monoclinic AgZnSn (No. 12) by DFT-r2SCAN → calculated band gap in the presence of spin-orbit coupling 0.00 eV
AgIn4Sn (Fddd) by DFT-r2SCAN → calculated band gap in the presence of spin-orbit coupling 0.00 eV
monoclinic Hf3Zr4Co2 (No. 12) by DFT-r2SCAN → calculated band gap in the presence of spin-orbit coupling 0.00 eV
tetragonal Ba2Pd3ZnSb4 (No. 115) by r2SCAN+rVV10 → calculated band gap in the presence of spin-orbit coupling 0.00 eV